Simulation summary

α-cristobalite SiO2(101) with 4.9 Si-CH3 per nm², recoil ejection of O from the surface, kick along the outward normal to the O atom, which has 2 O-Si bonds to the surface and lies 2.45 Å below the highest atom, 1.63 nm² cell at 0 K by r2SCAN meta-GGA (remark: not checked against measurements) → neutral O removal energy at frozen geometry 9.51 eV
reaction Ru(tmm)* → Ru* + tmm* on Ru(0001), tmm: trimethylenemethane by harmonic transition-state theory on rev-vdW-DF2 (remark: this method missed its lab check on barriers) → log10(k1/s⁻¹), forward step, T = 200 °C 6.6, log10(k1/s⁻¹), forward step, T = 300 °C 7.6, log10(k1/s⁻¹), forward step, T = 400 °C 8.4, log10 of the reverse rate constant in s⁻¹ at 300 °C, per site at unit coverages 5.6
gaseous AlMe(NMe2), name: (dimethylamido)(methyl)aluminium by ωB97M-V without VV10//ωB97X-D3(BJ) (remark: not checked against measurements) → static electronic polarizability (αxx + αyy + αzz)/3 13.2 Å³
the gas-phase dissociative ionization e⁻ + AlH(NEtMe2) → AlH⁺ + NEtMe2 + 2 e⁻ by ωB97M-V//ωB97X-D3(BJ) (remark: not checked against measurements) → thermochemical threshold at 0 K 8.89 eV